DFT results

With r²SCAN, we obtain for zinc blende SiGe (+1.5% uniaxial strain parallel to [110]) a calculated lowest direct bandgap of 1.934 eV.

With HSE, we obtain for Cs2KCo3Se6 (space group C2/m) (-2.4% biaxial strain in the (100) plane) a calculated lowest direct bandgap of 1.692 eV, a strain energy per atom of 8.467 meV atom⁻¹ and a mean in-plane stress (negative in compression) of -2.550 GPa.

Calculations on Sn3TeSe5 (space group R3, no. 146) ((0001) plane strained biaxially by +0.75%) with DD-r2SCANH yield a calculated lowest direct bandgap of 1.178 eV.

With r2SCAN50+SOC, we obtain for Zn4HgSTe4 (space group R3m, no. 160) a calculated lowest direct bandgap of 2.666 eV.

Calculations on Os2TiSi (space group Fm-3m, no. 225) with HISS (remark: doubtful) yield a calculated lowest direct bandgap of 1.746 eV.

With M06-SX, we obtain for InNaS2 (space group R3m, no. 160) (in the NaScS2 lattice) a calculated lowest direct bandgap of 3.334 eV.

Calculations on 1T-Sc2CCl2 (space group P-3m1) with DFT-LDA yield a calculated lowest direct bandgap of 1.013 eV.

Calculations on Hg7PbSSe7 (space group P3m1, no. 156) with HSE yield a calculated lowest direct bandgap of 0.271 eV.

With HSE, we obtain for InYSSe (space group R3m, no. 160) a calculated lowest direct bandgap of 2.441 eV.

With MN15, we obtain for Mg2BeHg3Te6 (space group P3m1) a calculated lowest direct bandgap of 1.715 eV.

Calculations on LuOI (space group P4/nmm, no. 129) with HSE06+D3(BJ) yield a calculated lowest direct bandgap of 4.561 eV.

Calculations on Cd2NaRbP2 (space group P4mm, no. 99) with HSE yield a calculated lowest direct bandgap of 0.870 eV.

With HSE, we obtain for CdMgSTe (space group P3m1, no. 156) a calculated lowest direct bandgap of 1.577 eV.

With HSE, we obtain for SiC (space group Imm2, no. 44) a calculated lowest direct bandgap of 2.660 eV. Experiment gives SiC (3C, F-43m) a smallest direct gap of 6.0 eV (298 K).

With HSE, we obtain for SrF2 (space group P-62m, no. 189) a calculated lowest direct bandgap of 9.040 eV.

With r²SCAN, we obtain for TiSnS2Se2 (space group C2, no. 5) a calculated lowest direct bandgap of 1.645 eV.